BaMg₂O₃ (barium magnesium oxide) in Immm by DFT (r2SCAN) -> cell volume per atom 13.2 A^3/atom